Crystal, Case, Method, Remark, "O 1s BE (vs. E_vac of the adsorbate-free surface, one-point calibration to experiment) [eV]", Oxygen 1s core-electron binding energy shift (ΔCEBE) from the same level in the substrate [eV]
α-cristobalite SiO2(101) with 4.9 single silanols per nm², "surface O atom (bonded to Si, and to Mo of the adsorbate; 0.1 Å above the adsorbate-free surface's top heavy atom) beside the adsorbed product of the step O-MoOCl3* + H2O → O-MoCl3(OH)2* (earlier: MoOCl4 binds at O-H and loses Cl as HCl), coverage 0.61 per nm²", PBEsol ΔSCF on r2SCAN+rVV10 geometries, "its lab check passed, but had no case like this; the product may have lower forms", 537.71, -0.23